DFT results

- GaS (C2/m, #12), at 300 K: r2SCAN+rVV10 median speed (heat carriers along the best direction) 1.8 km/s, median lifetime (heat carriers along the best direction) 25 ps
- MgAs2O4 (P42/mbc, #135), at 300 K: DFT (r2SCAN) median speed (heat carriers along the worst direction) 2.2 km/s, median lifetime (heat carriers along the worst direction) 17 ps